Simulation summary

HSE06 ΔSCF on r2SCAN geometries predicts that S on O's site next to a vacancy of O in monoclinic HfO2 (P21/c) (charge 0, on the O site with 3 Hf at 2.04 to 2.14 Å, atom: Hf with 5 O at 2.03 to 2.32 Å and 1 S at 2.36 Å, 2.2 Å from the defect) (remark: such values missed their lab check, which had only other elements; the frozen core may make Hf's shifts 10 to 20% too large) has a Hf 4f binding energy shift with respect to the pristine bulk of -1.09 eV.
PW6B95-D3(BJ)//ωB97X-D3(BJ) predicts that the complex between the products MoF5 and SiF(NH2)3 of the gas-phase reaction of MoF6 with Si(NH2)3 (doublet; second reactant: a molecular model of a K centre, which is a threefold Si with an unpaired electron; surface modeled: silicon nitride) (remark: not checked against measurements) has an enthalpy at 298 K with respect to the infinitely separated reactants of -448.9 kJ/mol.
DFT-r2SCAN predicts that a Si dangling bond (backed by two Ge and one O) with added O near the interface of HfO2/SiO2 on Si0.75Ge0.25(001) strained to Si (0.4 Å into the Si0.75Ge0.25 from interface 4, the lower (001) face of Si0.75Ge0.25 against SiO2) (remark: one site in one model; the site was built around H, so may be tight; a lower structure may be missing; the passivant also bonds to other atoms; includes a wider rearrangement of the stack; not checked against measurements) has an energy required to remove the O atom to a free neutral atom at fixed defect charge -1 of 7.02 eV, a binding energy relative to an isolated O atom (positive if bound) with the Fermi level at the valence band maximum of Si0.75Ge0.25 of 6.54 eV, an energy released on binding a free O atom with the Fermi level in the middle of the Si0.75Ge0.25 band gap of 6.83 eV and an Eb vs. free O atom (EF = Ec of Si0.75Ge0.25, > 0 if bound) of 7.02 eV.
r2SCAN+rVV10 predicts that atomic H adsorbed on AlN(0001), with OH on three in four of the top Al atoms and H2O on the rest (coverage 1.00 per nm²) (remark: the program warned about an electronic state; a self-trapped state could be lower; the gap nearly closes, so it's sensitive to the cell and method; the slab has an unscreened polarization field; the surface is metastable, as it has a lower form; a bond of the surface opens) has a shortest H-O bond length between adsorbate and surface of 0.96 angstrom.
DFT (LDA) predicts that the perovskite polymorph of SrZrO3 ((001) film at +1% biaxial strain, space group Pnma, pseudocubic axes a ≤ b) (remark: the same calculation in PBEsol on the r2SCAN+rVV10 structure missed its lab check) has an electronic dielectric constant along a of 4.68, an ε∞ (E ∥ b) of 4.68 and a high-frequency dielectric constant along c of 4.63.
r2SCAN + transition-state theory with r2SCAN vibrations predicts that the Hf vacancy on Si-terminated C49 HfSi2(021) (ideal cut) (remark: this method missed its lab check on pure metals' adatoms; its lowest form is Si vacancy plus Hf vacancy plus Si adatom; a lower path may exist; a lower form of the defect may exist; another, rearranged cut of this plane is lower; this ideal face wouldn't be stable in equilibrium) has a log10 D_defect (cm²/s) at 300 °C, ∥ [100] of -26.5, a log₁₀ δD (surface mass transport, cm³/s, 100 °C, along [100], stoichiometric) of -61.3, a log₁₀ δD (surface mass transport, cm³/s, 300 °C, along [100], stoichiometric) of -42.7 and a log₁₀ δD (surface mass transport, cm³/s, 400 °C, along [100], stoichiometric) of -37.6.
rev-vdW-DF2 predicts that CH3C(O)NCH(a) → CH3C(O)NC(a) + H(a) on the Cu(111) facet has a TS C···H distance (bond cleavage) of 1.57 angstrom, a rigid-slab imaginary frequency at the first-order saddle point, given as a positive number of 844 cm⁻¹, a Bader charge on the adsorbate in the transition state (net) of -0.73 e and a ΔZPE‡ (forward) of -0.20 eV.
DFT-HSE06 gives a substitutional chlorine impurity (Cl(Si)) in diamond cubic Si (charge +2, spin 1/2, about C2v symmetry, nucleus: Si with 3 Si at 2.31 to 2.32 Å, with the most spin, mean of 2 alike) (remark: the isotropic part lacks core polarization) an eigenvalue of A(²⁹Si) closest to zero of -17.7 MHz, a ²⁹Si hyperfine parameter A2 (principal values ordered by magnitude) of -17.8 MHz and a largest-magnitude principal component of A(²⁹Si) of -98.9 MHz.